Computed values

## Zr2TiAu [P4/mmm], (110) surface, 8.8 Å film
DFT (LDA) results
remark: doubtful: it includes the strain energy of another functional's geometry
specific surface energy: 1.82 J/m^2

## Li-Cu compound LiCu₃ [#166]
SevenNet-l3i5 (machine-learned potential) results
B0: 104 GPa

## MgZnSSe [Pm]
HSEsol results
calculated energy gap: 3.03 eV

## tantalum titanium platinum selenide (Ta₂TiPt₂Se₁₀) [#1], neutral Seᵢ, 30-atom supercell, referenced to the pure elements
DFT (LDA) results
remark: doubtful: it includes the strain energy of another functional's geometry
defect formation enthalpy ΔHf: 1.22 eV

## Y3Cu2Zn4 [C2/m], (001) surface, 7.6 Å film
HSE03 results
remark: doubtful: it includes the strain energy of another functional's geometry
specific surface energy: 1.10 J/m^2

## Ba-Al compound Ba₅Al₆ [#187], K_Ba (5-fold site), 1 in every 15 substituted
rev-vdW-DF2 results
mean density of states in a window of roughly ±0.4 eV centred on EF: 0.636 states/eV per atom

## ZrPd2Ag [P4/mmm], neutral Zr-on-Pd antisite, 32-atom cell
DFT (r2SCAN) results
mean radial shift ⟨Δr⟩ of the defect's first neighbours (negative if inward): 0.065 angstrom
maximum displacement of a host atom from its unrelaxed position: 0.093 angstrom

## cadmium mercury zinc selenide (Cd₃Hg₃Zn₂Se₈) [#35], neutral Va_Zn (site 1 of 2), 32-atom supercell
DFT (r2SCAN) results
mean radial shift ⟨Δr⟩ of the defect's first neighbours (negative if inward): -0.134 angstrom
maximum displacement of a host atom from its unrelaxed position: 0.305 angstrom